r2SCAN+rVV10 run on cubic ScAs(100) deposited on tetragonal BaTiO3(100) finished: shortest interatomic distance across the interface = 2.34 Å, dipole-induced potential shift at the interface = -0.06 eV
r2SCAN+rVV10 run on hexagonal WC(10-10) deposited on cubic LaP(100) finished: shortest interatomic distance across the interface = 1.89 Å, dipole-induced potential shift at the interface = 2.08 eV
r2SCAN+rVV10 run on Fd-3m LaRu2(100) on C2/m Ni3Sn4(100) finished: shortest interatomic distance across the interface = 2.46 Å
r2SCAN+rVV10 run on tetragonal MoSi2(001) deposited on HfO2(010) (Pbca) finished: shortest interatomic distance across the interface = 1.72 Å, dipole-induced potential shift at the interface = 1.11 eV
r2SCAN+rVV10 run on cubic HfRu(110) deposited on rhombohedral RbLaS2(10-14) finished: shortest interatomic distance across the interface = 2.61 Å, dipole-induced potential shift at the interface = 2.11 eV
r2SCAN+rVV10 run on hexagonal Ta4AlC3(0001) deposited on orthorhombic CdP2(100) finished: shortest interatomic distance across the interface = 2.51 Å, dipole-induced potential shift at the interface = 1.11 eV
r2SCAN+rVV10 run on hexagonal LaCu2(0001) deposited on wurtzite-stannite Cu2CdSiS4(010) finished: shortest interatomic distance across the interface = 2.97 Å, dipole-induced potential shift at the interface = -1.13 eV
r2SCAN+rVV10 run on tetragonal TaO2(110) deposited on monoclinic Zn3Mo2O9(10-2) finished: shortest interatomic distance across the interface = 1.89 Å, dipole-induced potential shift at the interface = 0.03 eV